## clean RuAl(110), Cl atom (bonded to Al and 2 Ru of the surface) of reacted MoOCl4 (split into Cl3MoO (on Al and Ru) and Cl (on Al and Ru)), adsorbate coverage of 1.00 per nm²
PBEsol ΔSCF on r²SCAN+rVV10 geometries results
remark: its lab check passed, but had no case like this; other products may be lower
core-level Cl 2p3/2 binding energy (from the Fermi level, calibrated to one measured line): 198.82 eV

## clean Ir(111) surface, surface Ir atom (bonded to H and 9 Ir; level with the adsorbate-free surface's top heavy atom) beside reacted HCHO (split into CHO (on Ir) and H (on Ir)), adsorbate coverage of 0.98 per nm²
PBEsol ΔSCF on r²SCAN+rVV10 geometries results
remark: other products may be lower
core-level Ir 4f7/2 binding energy (from the Fermi level, calibrated to one measured line): 60.52 eV
core-level Ir 4f7/2 binding-energy shift (relative to the substrate's own line): -0.29 eV

## *SiH3Br → *SiH2Br + *H over Mo(111)
optB88-vdW//rev-vdW-DF2 results
remark: not checked against measurements
reaction energy (each species adsorbed separately): -0.70 eV

## 4H-SiC(0001) with one OH bonded to every surface silicon atom, etch step (*C)3Si(OH) + HBr(g) → (*C)3SiBr + H2O(g) (HBr replacing OH), 0.98 nm² supercell
HSE06-D3(BJ)//r²SCAN+rVV10 results
remark: r2SCAN+rVV10 missed its lab check on barriers; a higher saddle may lie on the way; on the hexagonally stacked one of this polytype's two terraces; the saddle covers only a later part of the step; the saddle covers only part of the step; the saddle may be that of another motion
reverse barrier (from the adsorbed products): 2.33 eV

## the gas-phase ion-pair formation e⁻ + MoF4Cl2 → MoF3Cl2⁺ + F⁻ + e⁻
CCSD(T)//ωB97X-D3(BJ) results
remark: not checked against measurements; some of this molecule's thresholds have a large triples correction
thermochemical threshold energy at 0 K: 9.43 eV

## Ti(CH2) adsorbed on Si-terminated C54-TiSi2(111)
rev-vdW-DF2 results
net Bader charge on the adsorbate: -0.17 e
work function change on adsorption (one adsorbate per 1.36 nm²): -0.34 eV
highest harmonic wavenumber of the adsorbate: 2893 cm-1

## amorphous InGaZnO4 of low density (4.75 g/cm³), In atom (neighbours O at 2.04 and 2.05 Å; nearest metal Zn at 3.19 Å; 2.96 Å from the defect) with the most spin in its sphere at an O vacancy holding one H (charge 0; as H on metal; the missing O was bonded to 2 In and 1 Ga; nearest metals Ga at 1.8 Å, In at 2.0 Å, In at 3.0 Å, Zn at 3.1 Å and In at 3.8 Å)
r²SCAN results
remark: a learned potential made the glass; this form is never the stable one in HSE06
net s spin on the atom (in its PAW sphere): 0.204 electrons
net p spin on the atom (in its PAW sphere): 0.111 electrons
net d spin on the atom (in its PAW sphere): -0.001 electrons

## outward diffusion of B at the Al-terminated Al3Ta(110) surface, 1.4 B atoms/nm², from its most stable site up to 2.15 Å deep to that on the surface
rev-vdW-DF2 results
remark: not checked against measurements; a lower route may have been missed; the saddle leads to a state with a displaced host atom
overall barrier (without zero-point energy): 1.26 eV
zero-point correction to the barrier: -0.06 eV
rate prefactor (300 °C): 1.2e+13 s⁻¹

## isolated O⁰–Cr⁰ atom pair, lowest-lying state found, central collision (b = 0), energy in the centre-of-mass frame
scalar-relativistic PBE0 results
remark: not checked against measurements
distance of closest approach (at 1 eV): 1.242 Å
distance of closest approach (at 3 eV): 1.197 Å
distance of closest approach (at 10 eV): 1.087 Å
distance of closest approach (at 30 eV): 0.926 Å
distance of closest approach (at 100 eV): 0.724 Å
distance of closest approach (at 300 eV): 0.553 Å

## otherwise H-covered Ge(001)-2×1, reaction Ga(CH3)2* + H* → GaCH3* + CH4(g) (elimination from an adsorbed fragment; the group's CH3 leaves with the other site's H) at neighbouring atoms of two dimers in one row (Ge-Ga(CH3)2 and Ge-H), 2.56 nm² cell
HSE06-D3(BJ)//r²SCAN+rVV10 results
remark: not checked against measurements
activation barrier: 1.69 eV
reverse barrier (from the adsorbed products): 1.50 eV

## the reaction TiCp(NH)Cl* → TiCpCl* + NH* on N/Ti-terminated TiN(100)
harmonic transition-state theory on optB88-vdW//rev-vdW-DF2 results
remark: the same calculation in rev-vdW-DF2 missed its lab check on barriers
log10 of the forward rate constant in s⁻¹ (200 °C): -12.6
log10 of the forward rate constant in s⁻¹ (300 °C): -8.2
log10 of the forward rate constant in s⁻¹ (400 °C): -5.0
log10 of the backward rate constant in s⁻¹ (300 °C, per site at unit coverages): 6.7

## amorphous oxide with a metal composition of In:Ga:Zn = 1:3:2, O atom (bonded to 1 In and 3 Zn; 2.85 Å from the defect) at an O vacancy (charge +2; the missing O was bonded to 1 In, 1 Ga and 1 Zn; nearest metals In at 2.4 Å, Zn at 2.4 Å, Ga at 3.2 Å, Ga at 3.3 Å and In at 3.4 Å)
HSE06 on r²SCAN geometries results
remark: such values missed their lab check; a learned potential made the glass; includes a lasting rearrangement of the glass; the sign means little, as η is near 1
quadrupole coupling C_Q of ¹⁷O: -1.81 MHz

## free-standing HfO2 slab (parent phase: tetragonal P42/nmc, orientation: (112), cation layers: 8), indices based on a 3.6 × 3.6 × 5.2 Å unit cell, Cl substituted for 1 O per 36 Å² on each face, 2 Cl per O removed
r²SCAN+rVV10 results
remark: not checked against measurements
energy of the crystal that it was cut from relative to the bulk monoclinic (P21/c) phase: 127.8 meV per cation

## hydroxylated α-cristobalite SiO2(101) (single silanols, 4.9 OH/nm²), surface O atom (bonded to H and Si, and to In of the adsorbate; donating an H bond to O; 0.1 Å below the adsorbate-free surface's top heavy atom) beside intact adsorbed InCl3, adsorbate coverage of 0.61 per nm²
r²SCAN on r²SCAN+rVV10 geometries results
Bader charge of O (ground state): -1.48 e
Bader charge of O (with the core hole, counting its charge): -0.93 e

## gaseous InEtCl, name: chloro(ethyl)indium
ωB97M-V without VV10//ωB97X-D3(BJ) results
dipole moment: 3.57 D

## cleavage of hydrogen from surface-bound CH3CH2CH2, with CH3CH2CH and H both staying adsorbed, on NiSi2(111) terminated by silicon
rev-vdW-DF2 results
C-H distance in the transition state (breaking bond): 1.80 Å
magnitude of the transition state's imaginary frequency (rigid slab): 557 cm-1
net Bader charge on the adsorbate in the transition state: -1.01 e
zero-point correction to the forward barrier: -0.17 eV

## clean Ru(0001) surface, HfCl4 adsorbed on a full inhibitor layer of benzenethiol (bound by PhSH → C6H5* + S* + ½ H2; 1.9 per nm²), less one molecule per cell,, 1.57 nm² surface unit cell
rev-vdW-DF2//r²SCAN+rVV10 results
remark: not checked against measurements
molecular adsorption energy (negative if bound): -2.36 eV

## ABC-type thermal ALD of TiAl (A = TiF4, B = AlI3, C = H2) on the Al-terminated γ-TiAl(110) surface, doses: 10 Pa for 2 s then 100 Pa for 10 s then 100 Pa for 10 s, with 5 s purges
a mean-field microkinetic model on RPBE//rev-vdW-DF2 (worse than guessing on published processes) results
remark: this model missed its lab check; saturation is unsure, as dense layers rebuild the surface; no growth of TiAl; that may be false, as this functional puts deposition too far uphill
net Al growth per cycle (100 °C): -0.021 atoms/nm²
net Ti growth per cycle (100 °C): -0.021 atoms/nm²

## process ScBr(g) + e⁻ → Sc⁺(g) + Br(g) + 2e⁻
ωB97M-V//ωB97X-D3(BJ) results
remark: not checked against measurements; includes a large, rough spin-orbit shift; a ground state's spin is unsure
thermochemical threshold energy at 0 K: 10.16 eV

## gaseous Cr(acac)3⁺, triplet, cation of: tris(acetylacetonato)chromium
r²SCAN-D4//ωB97X-D3(BJ) results
remark: a ground state's spin is unsure
electronic energy of the quintet relative to the triplet: 0.39 eV

## Al2O3 on GaN(0001), O vacancy (charge +2; 4.8 Å into the amorphous Al2O3 from the interface at the Ga face (0001) of GaN; nearest its centre are Al at 2.0 Å, O at 2.5 Å and O at 2.6 Å) in a stack
PBEsol on HSE06 geometries results
remark: atoms' shifts narrowly missed their lab check; one small model of the interface; the glass has partly ordered; includes a wider rearrangement of the stack
initial-state Al 2p binding-energy shift caused by the defect (one atom 2.0 Å from the defect's centre): 1.73 eV
initial-state O 1s binding-energy shift caused by the defect (one atom 2.5 Å from the defect's centre): 0.53 eV
initial-state O 1s binding-energy shift caused by the defect (one atom 2.6 Å from the defect's centre): 1.29 eV
initial-state O 1s binding-energy shift caused by the defect (one atom 2.8 Å from the defect's centre, the lower in value of 2 sorts there): 0.66 eV
initial-state O 1s binding-energy shift caused by the defect (one atom 2.8 Å from the defect's centre, the higher in value of 2 sorts there): 0.94 eV
initial-state Al 2p binding-energy shift caused by the defect (mean over 2 atoms 2.9 Å from the defect's centre): 0.26 eV

## (101) surface of anatase TiO2, initially clean, following adsorption of 2.6 HF nm⁻², surface unit cell of 1.16 nm²
r²SCAN+rVV10 results
mean Bader charge (added F bonded to 1 Ti): -0.64 e
mean F-Ti bond length (added F bonded to 1 Ti): 1.791 Å

## gas-phase TeO2(OH) fragmenting into TeO(OH) and atomic oxygen
r²SCAN-D4//ωB97X-D3(BJ) results
remark: not checked against measurements
bond dissociation energy at 0 K: 2.69 eV

## clean W(110) surface, reaction HfCp(OMe)3 → Hf(C5H5)(OMe)2* + OMe* (HfCp(OMe)3 = (cyclopentadienyl)trimethoxohafnium) at a full inhibitor layer of bis(dimethylamino)dimethylsilane (bound by SiMe2(NMe2)2 → SiC4H12N* + C2H6N*; 1.3 per nm²), 1.48 nm² surface unit cell
optB88-vdW//r²SCAN+rVV10 results
remark: not checked against measurements; the inhibitors move aside, over an unknown barrier
reaction energy (from the separated reactants to the adsorbed products): 1.12 eV